Calculations on an O atom (bonded to C, and to 3 La of the surface) of intact adsorbed Mo(CO)6 on clean hexagonal La₂O₃(0001) (surface concentration Γ = 0.83 nm⁻²) with r²SCAN ΔSCF on r²SCAN+rVV10 geometries (remark: not checked against measurements; a bond of the surface opens; a little less sure, as it converged slowly) yield a ΔE_B(O 1s) vs. O bonded to C in gas-phase molybdenum hexacarbonyl of -4.17 eV and a final-state (screening) part of the O 1s shift (relative to O bonded to C in gaseous hexacarbonylmolybdenum) of -1.34 eV. With RPBE//rev-vdW-DF2, we obtain for bond scission in cyclo[CH(SiCl₃)CHCHCHCH]* giving (Cp)* and SiCl₃* on the Si-terminated (210) facet of HfSi (cell edges b < c < a) (remark: not checked against measurements) a reaction energy for separately adsorbed reactants and products of -1.83 eV. With r²SCAN with half a core hole, we obtain for an O atom (neighbours Ga at 1.87 Å (which has 4 O), Ga at 1.89 Å (4 O), Ga at 1.91 Å (4 O)) in amorphous Ga-Zn oxide (Ga:Zn = 5:1) (defect-free, quenched sample 6, 1 eV broadening, energy scale calibrated to ZnO's measured peak) (remark: such values missed their lab check; a learned potential made the glass) an O K-edge onset energy (σ = 0.25 Mb) of 533.38 eV, an intensity-weighted mean energy of the O K-edge absorption (528–548 eV) of 539.23 eV, an oxygen K-edge absorption peak energy (1st of 2 peaks) of 537.7 eV and an O K-edge absorption peak energy (2nd of 2 peaks) of 541.6 eV. Calculations on the Si–vacancy complex (SiHf–VO) in ordered Hf₀.₅Zr₀.₅O₂ [Pc] (at an O site coordinated by 2 Hf and 1 Zr (mean distance 2.11 Å), magnetic moment 0 μB in charge state 0 and 1 μB in charge state -1, metastable configuration in charge state 0) with HISS yield a total mass-weighted distortion ΔQ (0/-1) of 4.63 amu^½ Å and a largest atomic displacement between the 0 and -1 charge states of 0.62 Å. With HSE06 on r²SCAN geometries, we obtain for an O atom (bonded to 3 In; 3.15 Å from the defect) at an O vacancy (charge 0; the missing O was bonded to 2 In and 1 Zn; nearest metals In at 1.8 Å, Zn at 2.0 Å, In at 2.1 Å, In at 3.5 Å and Ga at 3.5 Å) in In-Ga-Zn oxide (amorphous, 4:2:3 metal atomic ratio) (remark: such values missed their lab check; a learned potential made the glass; the sign means little, as η is near 1) a nuclear quadrupole coupling constant C_Q of ¹⁷O of 3.46 MHz. With r²SCAN, we obtain for a Zn atom (bonded to 4 O; 2.58 Å from the defect) at interstitial H (charge -1; as a hydroxyl; nearest metals Ga at 2.3 Å, Zn at 2.6 Å, Ga at 2.6 Å, In at 2.8 Å and Zn at 2.9 Å) in In-Ga-Zn oxide (amorphous, 1:4:1 metal atomic ratio) (remark: not checked against measurements; a learned potential made the glass; metals trap two of the electrons, and in HSE06 such forms are almost never as stable as charge +1; includes a lasting rearrangement of the glass; without the cell's charged background, about 0.2 eV higher per unit of positive charge; with the core hole its sign may differ) an initial-state Zn 1s core-level binding energy shift relative to the Zn average in the defect-free film of 0.44 eV and an initial-state Zn 1s core-level binding energy shift relative to the same atom in the defect-free structure of 0.31 eV. With rev-vdW-DF2, we obtain for the band of the Al-C stretch of CH3 bonded to Al (mixed with the rock of CH3 bonded to Al; one mode per cell) at the reacting site after the step AlMe3 → AlMe2* + Me* on Ru(0001) surface with a (2×2) overlayer of O in hcp hollows at 0.25 ML coverage (simulation cell of 1.0 nm²) (remark: the product may have lower forms) a d_avg of the bonds involved in the stretching mode of 1.956 Å. Calculations on RhCl₂ adsorbed on (110)-oriented, Al/Rh-terminated RhAl after prior adsorption of 7.9 CH per nm² (A = 1.01 nm²) with rev-vdW-DF2 (remark: the surface itself rearranges; the search may have missed a lower arrangement of the layer) yield a sum of net atomic Bader charges over the adsorbate of -1.62 e, an adsorbate-induced work function change of 0.60 eV and a highest harmonic vibrational frequency of the adsorbate of 305 1/cm. With r²SCAN+rVV10, we obtain for ZrO₂ (polar orthorhombic, No. 29) doped with Y and V on 3.12% and 3.12% of the cation sites respectively (no applied stress, one quasirandom Zr₃₀YVO₆₄ supercell, single-domain homogeneous reversal by way of the T phase (P4_2/nmc)) (remark: not checked against measurements) a ΔE_sw (switching barrier) of 22.6 meV per formula unit, an energy of the polarization-reversed state with respect to the starting state, for a fixed dopant arrangement of -4.6 meV per formula unit and a half of the polarisation reversal 2P_s along the c-axis of 48.2 μC cm⁻². With rev-vdW-DF2, we obtain for the band of the Si-H stretch of SiH bonded to two Si and Sn (one mode per cell) at the reacting site before the step H* + H* → H2(g) (at neighbouring atoms of two dimers in one row (Si-H and Sn-H)) on H-covered Si(001)-2×1 (2.4 nm² cell) a d_avg of the bonds involved in the stretching mode of 1.505 Å. Calculations on an O vacancy with 2 N in place of 2 O beside it near the interface of amorphous Al2O3 on β-Ga2O3(-201) (at a depth of 1.1 Å in amorphous Al₂O₃ from interface 1) with HISS (remark: one site in one model; a metastable level in HSE06; involves a charge at which two N have bonded as N2 or its anion; the defect moves or rebonds away from this site; includes a wider rearrangement of the stack; the same calculation in HSE06 missed its lab check) yield a thermodynamic transition level ε(+4/+3) relative to the β-Ga₂O₃ VBM of 1.43 eV and a thermodynamic transition level ε(+2/+1) relative to the β-Ga₂O₃ VBM of 3.97 eV. With DD-PBE0 on HSE06 geometries, we obtain for Y on Zr's site next to interstitial H in ZrSiO4 [I41/amd] (charge -1, spin 1/2, about C1 symmetry, nucleus: H with 1 O at 0.98 Å and 1 Zr at 2.55 Å, part of the defect, 2.55 Å from the atom with the most spin) (remark: this charge is never the stable one) a ¹H isotropic hyperfine coupling constant of 6.82 MHz, a ¹H anisotropic hyperfine constant b (A∥ = a + 2b) of 4.68 MHz and a spin density integrated over the atom's Voronoi cell of 0.019 electrons.